First-principles data

At the PBE+D3 level, a N-on-O substitution (N_O) (next to 2 Si and 1 Sn) in ordered Sn0.25Si0.75O2 in Cmmm, orthorhombic (12.5% N doping) shows a net spin magnetic moment per cell of 1 Bohr magnetons and a largest local magnetic moment (spin contribution) of 0.856 Bohr magnetons.